Calculated properties

C49 hafnium digermanide by PET-OMat-S (machine-learned potential) -> E_f -0.48 eV/atom
rutile titanium dioxide in #136 by LDA -> E_f -3.40 eV/atom; vs measured: formation enthalpy -218 kcal/mol (rutile, 298 K)